t-ZrO2, -1.6% biaxial strain in the (001) plane
functional: LAK
energy relative to the unstrained cell: 11.07 meV/atom
mean in-plane stress, positive in tension: -9.250 GPa

WSnNa2O6 [#148], -1.5% biaxial strain in the (0001) plane
functional: PBEsol
energy relative to the unstrained cell: 5.010 meV/atom
mean in-plane stress, positive in tension: -4.374 GPa

InGaSb2 [P3m1], +3% shear strain between [11-20] and [1-100]
functional: HSE06
remark: doubtful: it includes the strain energy of another functional's geometry
energy relative to the unstrained cell: 2.115 meV/atom

cubic Na3SbSe4, -1.2% biaxial strain in the (001) plane
functional: PBEsol
energy relative to the unstrained cell: 0.877 meV/atom
mean in-plane stress, positive in tension: -0.448 GPa

ordered Cd0.8Hg0.2S [#156], -0.8% uniaxial strain along [0001]
functional: Stillinger-Weber (force field)
energy relative to the unstrained cell: 0.521 meV/atom
uniaxial stress, positive in tension: -0.839 GPa

Sb4S3SeTe2, free-standing 2D crystal, +1.2% uniaxial strain in its plane, at right angles to a shortest lattice vector
functional: PBEsol
energy relative to the unstrained cell: 0.729 meV/atom
uniaxial stress, positive in tension: 0.713 N/m

NiO [#131], +2% uniaxial strain along [100], other dimensions held
functional: PBE
energy relative to the unstrained cell: 3.317 meV/atom
uniaxial stress, positive in tension: 5.155 GPa

PtSnS2Se2 [#6], +1.2% uniaxial strain along [010]
functional: MACE-MPA-0+D3(BJ) (machine-learned potential)
energy relative to the unstrained cell: 1.015 meV/atom
uniaxial stress, positive in tension: 1.241 GPa

In4Ga4As7Sb [Amm2], -1.6% uniaxial strain along [100]
functional: PBEsol
energy relative to the unstrained cell: 1.707 meV/atom
uniaxial stress, positive in tension: -1.330 GPa

CdZn5O6 [P3m1], +1% biaxial strain in the (0001) plane, other dimensions held
functional: MACE-MPA-0 (machine-learned potential)
energy relative to the unstrained cell: 2.057 meV/atom
mean in-plane stress, positive in tension: 2.462 GPa

NbTaK2O6 [#38], -0.75% biaxial strain in the (001) plane
functional: PET-MAD-S 1.6 (machine-learned potential)
energy relative to the unstrained cell: 1.491 meV/atom
mean in-plane stress, positive in tension: -2.454 GPa

alpha-Li2O, -1% biaxial strain in the (111) plane
functional: PET-MAD-S 1.6 (machine-learned potential)
energy relative to the unstrained cell: 1.095 meV/atom
mean in-plane stress, positive in tension: -2.224 GPa